According to PBEsol, ilmenite-type zinc tin trioxide (R-3, #148) (remark: doubtful) has a density of 6.739 g/cm³, a mean distance to the nearest neighbour of 2.031 Å and a shortest distance from Sn to another atom of 2.048 Å.
At the PBE level, AuCd-type IrMo (remark: doubtful: it includes the strain energy of another functional's geometry) shows a formation energy of -0.32 eV/atom.
At the PBE level, ordered Hf0.5Zr0.5TaO4 (P-4m2, #115) shows a formation energy of -2.87 eV/atom.
At the LDA level, Ba2CsPI2 (P-6m2, #187) (+3.38% shear, axes [0001] and [11-20]) shows a hole mass (harmonic mean over directions) of 2.319 m_e, an energy relative to the unstrained cell of 2.341 meV/atom and a shear stress of 0.544 GPa.
At the PBE level, an ultrathin sheet of dibismuth tritelluride shows a calculated band gap of 0.93 eV.
At the PBE level, ordered In0.25Ga0.25Al0.5P (Cm, #8) shows a formation energy of -0.46 eV/atom.
According to MACE-MPA-0 (machine-learned potential), B2 MnZn (Pm-3m) (+1.6% biaxial strain in the (001) plane, other dimensions held) has a highest zone-centre vibration of the computed cell of 208.9 cm⁻¹, an energy relative to the unstrained cell of 4.338 meV/atom and a mean in-plane stress, positive in tension of 3.049 GPa.
At the PBE level, CoBiSb (P21/c) shows a magnetic moment of 0.00 μB/atom.
At the SCAN level, CuNi (R-3m, #166) shows a calculated band gap of 0.00 eV.
According to r2SCAN, VMnNaF6 (P42nm, #102) (under biaxial strain of +1% in the (001) plane) (remark: doubtful: the run may have ended in a false, metastable or unconverged electronic or spin state) has a density of states within about 0.4 eV of the Fermi level of 0.361 states/eV per atom and a spin polarisation near the Fermi level of 100 %.
At the PET-MAD-S 1.6 (machine-learned potential) level, magnesium tin nitride (P3m1, #156) shows a volume of 14.1 Å³/atom.
At the PBEsol level, GaInN2 (C2/m) (on the lattice of ScInN2) shows a mean distance to the nearest neighbour of 2.213 Å and a mean distance from the Ga site to its 6 nearest neighbours of 2.242 Å.